Calculations on a C atom (bonded to 3 F and C; one of 2 alike) of intact adsorbed hexafluoroacetylacetone (enol) on p(2×2) asymmetric-dimer reconstruction of clean Ge(100) (adsorbate coverage of 0.78 per nm²) with r²SCAN ΔSCF on r²SCAN+rVV10 geometries (remark: not checked against measurements) yield an initial-state part of the C 1s shift (relative to C bonded to 3 F and C in gaseous Hhfac, a mean over 2 such atoms) of -0.69 eV.